First-principles data

Q: What does r2SCAN+rVV10 give for Y2RuSi (space group Amm2)?
A: The heat of formation is -0.68 eV per atom.

Task: estimate the DFT (r2SCAN) result for Cs3TlF4 (space group R3m, no. 160) (+2% (0001) biaxial strain).
Answer: atomic volume 26.8 Å³/atom

Task: estimate the PET-OMat-S (machine-learned potential) result for RuCuAl (space group I4mm, no. 107).
Answer: atomic volume 13.2 Å³/atom

Q: What does DFT (r2SCAN) give for TiNbMo2O6 (space group R3)?
A: The heat of formation is -2.28 eV per atom.